Calculated properties

Within transition-state theory on HSE06-D3(BJ)//r2SCAN+rVV10 with a CCSD(T) cluster correction, the reaction GeH3(g) + H* → GeH4(g) (abstraction by a radical) at a surface Si atom on H-covered Si(111) (1.15 nm² cell) (remark: r2SCAN+rVV10 missed its lab check on barriers; a barrierless path may exist) is found to have a base-10 logarithm of the per-site rate (s⁻¹, per free site) of barrier crossing from the gas at 1 Torr and 400 °C of 4.0, a base-10 logarithm of the per-site rate (s⁻¹, per free site) of barrier crossing from the gas at 1 Torr and 600 °C of 4.0, a base-10 logarithm of the per-site rate (s⁻¹, per free site) of barrier crossing from the gas at 1 Torr and 800 °C of 4.1, a base-10 logarithm of the per-site rate (s⁻¹, per free site) of barrier crossing from the gas at 1 Torr and 1000 °C of 4.2, a log10 k (s⁻¹) for barrier crossing from the adsorbed state, 400 °C of 12.0 and a log10 k (s⁻¹) for barrier crossing from the adsorbed state, 600 °C of 12.2.
The etch step Cl2(g) → Cl (on a further Ge) + Cl (on a further Si), with the surface's Ge-Si parted (the first reaction of Cl2 near the Si-Ge dimer bond of (*GeH)(*Si)2SiH) on Si0.5Ge0.5(100)-(2×1), with one H on each dimer atom (at a site with one Si that starts bonded to H at 1.49, Si at 2.35, Si at 2.36 and Ge at 2.46 Å, 1.22 nm² cell) was studied in transition-state theory on r2SCAN+rVV10 (remark: this method missed its lab check on barriers; a lower path may exist; another bond may react more easily; one random arrangement of the alloy), where its log10 reaction rate (s⁻¹ per free site, from gas, 1 Torr, 25 °C) equals 0.7, its log10 reaction rate (s⁻¹ per free site, from gas, 1 Torr, 250 °C) equals 1.4, its log10 reaction rate (s⁻¹ per free site, from gas, 1 Torr, 600 °C) equals 1.9, its log₁₀ of the surface reaction rate constant k (s⁻¹) from the adsorbed state at 25 °C equals 6.7, its log₁₀ of the surface reaction rate constant k (s⁻¹) from the adsorbed state at 250 °C equals 8.8 and its log₁₀ of the surface reaction rate constant k (s⁻¹) from the adsorbed state at 600 °C equals 10.0.
Within transition-state theory on ωB97M-V//r2SCAN+rVV10, the reaction O-Mn(EtCp)* + H2S → O-Mn(SH)* + EtCpH (co-reactant's ligand exchange; following O-H* + Mn(EtCp)2 → O-Mn(EtCp)* + EtCpH; the grafted Mn is bonded to one O and one OH of the surface) on SiO$_2$(101) surface (α-cristobalite) bearing 4.9 OH/nm² as single silanols (1.63 nm² cell) (remark: r2SCAN+rVV10 missed its lab check on barriers; the products lie above the transition state) is found to have a base-10 logarithm of the per-site rate (s⁻¹, per free site) of barrier crossing from the gas at 1 Torr and 100 °C of -1.0, a base-10 logarithm of the per-site rate (s⁻¹, per free site) of barrier crossing from the gas at 1 Torr and 200 °C of -0.3, a base-10 logarithm of the per-site rate (s⁻¹, per free site) of barrier crossing from the gas at 1 Torr and 300 °C of 0.1, a base-10 logarithm of the per-site rate (s⁻¹, per free site) of barrier crossing from the gas at 1 Torr and 400 °C of 0.5, a log10 k (s⁻¹) for barrier crossing from the adsorbed state, 100 °C of 3.2 and a log10 k (s⁻¹) for barrier crossing from the adsorbed state, 200 °C of 5.0.
The reaction SiH3CH3(g) → SiH2CH3* + H* (dissociative adsorption; SiH2CH3 goes to the C atom and H to the Si atom) at two bonded surface atoms (bare Si and bare C) on 4H-SiC(11$\bar{2}$0) passivated with hydrogen except at the sites involved (1.07 nm² cell) was studied in transition-state theory on HSE06-D3(BJ)//r2SCAN+rVV10 (remark: r2SCAN+rVV10 missed its lab check on barriers), where its log10 reaction rate (s⁻¹ per free site, from the gas, 1 Torr, 1100 °C) equals 3.2, its log10 reaction rate (s⁻¹ per free site, from the gas, 1 Torr, 1350 °C) equals 3.1, its log10 reaction rate (s⁻¹ per free site, from the gas, 1 Torr, 1600 °C) equals 3.0, its log10 k for the surface reaction of the adsorbed reactant (k in s⁻¹, 1100 °C) equals 10.7, its log10 k for the surface reaction of the adsorbed reactant (k in s⁻¹, 1350 °C) equals 10.9 and its log10 k for the surface reaction of the adsorbed reactant (k in s⁻¹, 1600 °C) equals 10.9.
The reaction O-H* + SiBr4 → O-SiBr3* + HBr (first ligand exchange) on hydroxylated α-Al$_2$O$_3$(0001), with 15.3 bridging OH per nm² (1.37 nm² cell) was studied in transition-state theory on r2SCAN+rVV10 (remark: this method missed its lab check on barriers), where its log10 reaction rate (s⁻¹ per free site, from the gas, 1 Torr, 100 °C) equals -6.5, its log10 reaction rate (s⁻¹ per free site, from the gas, 1 Torr, 200 °C) equals -5.0, its log10 reaction rate (s⁻¹ per free site, from the gas, 1 Torr, 300 °C) equals -3.9, its log10 reaction rate (s⁻¹ per free site, from the gas, 1 Torr, 400 °C) equals -3.1, its log10 k for the surface reaction of the adsorbed reactant (k in s⁻¹, 100 °C) equals -0.8 and its log10 k for the surface reaction of the adsorbed reactant (k in s⁻¹, 200 °C) equals 2.0.
The etch step (*NH)2(*O)SiF + HCl(g) → (*NH)(*O)SiClF + *NH2 (HCl breaking the Si-N back bond) on amorphous Si2N2O with 1.7 NH2, 3.4 OH and 3.4 NH per nm² (at the Si that starts bonded to F at 1.59, O at 1.64, N at 1.69 and N at 1.71 Å, whose 1.71 Å bond breaks, 1.18 nm² cell) was studied in transition-state theory on HSE06-D3(BJ)//r2SCAN+rVV10 (remark: r2SCAN+rVV10 missed its lab check on barriers; a higher saddle may lie on the way; its edge-sharing tetrahedra may be unusually reactive; one patch of a glass that a learned potential made; one site of one small amorphous model; the saddle covers only a later part of the step; the surface is metastable, as it has a lower form), where its log10 reaction rate (s⁻¹ per free site, from gas, 1 Torr, 250 °C) equals -0.8 and its log10 reaction rate (s⁻¹ per free site, from gas, 1 Torr, 600 °C) equals 0.2.
Within transition-state theory on rev-vdW-DF2//r2SCAN+rVV10, the reaction ZnEt2 → ZnEt* + Et* (dissociative adsorption) on 2D h-BN (one layer) (1.35 nm² cell) (remark: r2SCAN+rVV10 missed its lab check on barriers) is found to have a log10 reaction rate (s⁻¹ per free site, from the gas, 1 Torr, 100 °C) of -13.8, a log10 reaction rate (s⁻¹ per free site, from the gas, 1 Torr, 200 °C) of -10.9, a log10 reaction rate (s⁻¹ per free site, from the gas, 1 Torr, 300 °C) of -9.0, a log10 reaction rate (s⁻¹ per free site, from the gas, 1 Torr, 400 °C) of -7.6, a log10 k for the surface reaction of the adsorbed reactant (k in s⁻¹, 100 °C) of -7.5 and a log10 k for the surface reaction of the adsorbed reactant (k in s⁻¹, 200 °C) of -3.5.
Within transition-state theory on r2SCAN+rVV10, the etch step (*Ge)2GeF2 + H2O(g) → (*Ge)GeF2(OH) + *GeH (H2O breaking the Ge-Ge back bond; once the site has reacted with 1 HF) on H-terminated Ge(111) (one H per surface Ge atom) (1.25 nm² cell) (remark: this method missed its lab check on barriers) is found to have a log10 reaction rate (s⁻¹ per free site, from gas, 1 Torr, 25 °C) of -15.8, a log10 reaction rate (s⁻¹ per free site, from gas, 1 Torr, 250 °C) of -8.1, a log10 reaction rate (s⁻¹ per free site, from gas, 1 Torr, 600 °C) of -3.8, a log₁₀ of the surface reaction rate constant k (s⁻¹) from the adsorbed state at 25 °C of -11.4, a log₁₀ of the surface reaction rate constant k (s⁻¹) from the adsorbed state at 250 °C of -1.6 and a log₁₀ of the surface reaction rate constant k (s⁻¹) from the adsorbed state at 600 °C of 3.6.